According to transition-state theory on r²SCAN+rVV10, the reaction HfCl4 → HfCl3* + Cl* at a full inhibitor layer of dichlorodimethylsilane (bound by SiMe2Cl2 → SiC2H6* + 2 Cl*; 2.0 per nm²), less one molecule per cell, on bare W(110) (1.48 nm² cell, gas at 10 Pa) (remark: not checked against measurements; from a constrained structure, not a true saddle; the inhibitors move aside, over an unknown barrier; with estimated vibrations) has an Arrhenius activation energy of the reaction from the adsorbed state at 250 °C of 0.22 eV, a base-10 logarithm of the Arrhenius A factor for reaction from the adsorbed precursor state in s⁻¹ at 250 °C of 13.1, a log10 of the first-order rate constant for reaction of the adsorbed species, in s⁻¹, at 250 °C of 11.0, a base-10 logarithm of the reverse rate coefficient in s⁻¹ at 250 °C of 12.6 and a base-10 logarithm of the per-site forward rate in s⁻¹ at 250 °C, assuming no reverse reaction of 4.1.

At the HSE06 level, the nitrogen self-interstitial in beta-trisilicon tetranitride (charge 0, spin 1/2, about Cs symmetry, nucleus: N with 1 N at 1.31 Å and 2 Si at 1.68 to 1.83 Å, part of the defect and with the most spin) shows a ¹⁴N Fermi contact hyperfine constant of 13.8 MHz, a ¹⁴N dipolar HFCC A_dip (A∥ = A_iso + 2A_dip) of 24.1 MHz, a CQ(¹⁴N) of -3.70 MHz, an asymmetry parameter of the electric-field-gradient (EFG) tensor of 0.72, a net unpaired spin inside the atomic Voronoi polyhedron of 0.459 electrons and a s-projected spin magnetization within the atom's PAW sphere of 0.010 electrons.

At the B3LYP-D4/C-PCM level, the third transition state in the aqueous cleavage of the Si-N bond of Si(OSiH3)3-NHSiH3 (a cluster model of silicon oxynitride) by water (helped by H3PO4) (3 further explicit waters, etchant at 1 mol/L, associative path; at this point: Si-N breaks) shows a Si–N distance to the leaving group of 2.473 Å and an imaginary-mode frequency νi (magnitude) of 135 cm⁻¹.

At the ωB97M-V//ωB97X-D3(BJ) level, the dissociation of SiCl2(NH2)2⁻ into SiCl(NH2)2 and Cl⁻ in the gas phase (remark: not checked against measurements; the ion is at best metastable) shows a fragmentation energy at 0 K of 1.24 eV.

At the r²SCAN+rVV10 level, bis(cyclopentadienyl)ruthenium adsorbed on a full inhibitor layer of (dimethylamino)trimethylsilane (bound by SiMe3(NMe2) → SiC5H14N* + ½ H2; 1.9 per nm²), less one molecule per cell, on clean (0001) facet of Ru (1.57 nm² cell) shows a shortest distance from the molecule's C to the surface's Ru of 2.45 Å, a vertical distance of the precursor's Ru above the undisturbed layer's highest heavy atom of -0.3 Å and a total Bader charge of the adsorbed molecule of -0.04 e.

According to LC-ωPBE-D3(BJ)/SMD//B3LYP-D4, water attack on cluster-modeled GeSn (GeH3-SnH3) with Ge-Sn bond rupture in aqueous solution (3 further explicit waters, in pure water, direct path with no adduct) (remark: this method missed its lab check) has a G_rel of the reactant complex (RC) at 25 °C, with the infinitely separated reactants set to zero of 19.9 kJ mol⁻¹, a relative free energy of the post-cleavage intermediate carrying a new group on its center (25 °C, sum of isolated reactants set to zero) of 150.1 kJ mol⁻¹, a Gibbs free energy change from the isolated reactants to the second transition state (hydrogen transfer) at 25 °C of 146.7 kJ mol⁻¹ and a Gibbs free energy of the product complex relative to the separated reactants at 25 °C of 47.3 kJ mol⁻¹.

At the r²SCAN level, an O atom (neighbours Zn at 1.87 Å (which has 4 O), Zn at 1.87 Å (4 O), Zn at 1.93 Å (4 O)) in In-Ga-Zn oxide (amorphous, 5:1:6 metal atomic ratio) (defect-free, quenched sample 3) (remark: not checked against measurements; a learned potential made the glass) shows an initial-state chemical shift of the O 1s binding energy from its mean in the defect-free film of -0.71 eV.

At the PBEsol on r²SCAN geometries level, one impact of a neutral 50 eV Ar atom on dimerized Si(100) (2×1) with a single F chemisorbed on every dimer atom (incident along the normal, on a line that passes 1.31 Å from Si 2.5 Å below the top and 0.63 Å from Si 3.9 Å below the top, slab at 0 K, at the moment of the greatest force on the projectile) (remark: not checked against measurements; one trajectory, not a mean) shows a potential energy referenced to the undisturbed surface and a distant projectile of 22.31 eV.

At the PBE0-D3(BJ)//ωB97X-D3(BJ) level, Rh(CO)3(NO) → Rh(CO)2(NO) + CO (gas phase) (remark: not checked against measurements) shows a 0 K bond dissociation energy of 1.03 eV.

According to HSE06 ΔSCF on r²SCAN+rVV10 geometries, a Cl atom (in Cl2Hf; bonded to Hf; accepting an H bond from O) of the adsorbed product of the step O-H* + O-HfCl3* → (O)2HfCl2* + HCl (earlier: HfCl4 binds at O-H and loses Cl as HCl) on hydroxyl-terminated α-Al2O3(0001) at a bridging OH coverage of 15.3 nm⁻² (coverage 0.73 per nm²) (remark: its lab check passed, but had no case like this; the product may have lower forms) has a Cl 2p3/2 BE (vs. E_vac of the adsorbate-free surface, one-point calibration to experiment) of 202.77 eV.

According to PBEsol, monoclinic P21/c HfO2 doped with 6.25% Ce on the cation sites (clamped to the polar phase's (001) plane at 0% biaxial strain, in its own lowest orientation, one quasi-random Hf30Ce2O64 cell) (remark: not checked against measurements) has an εr^S (static, mean) of 19.2, an out-of-plane static dielectric constant (constant strain, long axis parallel to the film normal, twofold axis perpendicular to it) of 16.2, an orientationally averaged ε∞ of 5.14, a smallest principal component of the clamped static dielectric tensor of 15.9, a middle eigenvalue of the static dielectric tensor at fixed strain of 20.3 and a largest eigenvalue of the static dielectric tensor at fixed strain of 21.3.

According to ωB97X-D3(BJ), gaseous CuH2 (name: copper dihydride) has a harmonic frequency ω_1 (of 3 modes, lowest first) of 638 cm⁻¹, a harmonic frequency ω_2 (of 3 modes, lowest first) of 1694 cm⁻¹ and a harmonic frequency ω_3 (of 3 modes, lowest first) of 1821 cm⁻¹.